Simulation summary

Formula; Symmetry; Method; Voigt–Reuss–Hill shear modulus [GPa]; Modulus of elasticity (Hill average) [GPa]; Elastic stiffness coefficient c11 [GPa]; Elastic stiffness coefficient c12 [GPa]; Elastic stiffness coefficient c13 [GPa]; Elastic stiffness coefficient c33 [GPa]
Pb₂CuNi; P3̄m1; PET-OMat-S (machine-learned potential); 26.43; 70.96; 101.1; 63.90; 56.98; 117.7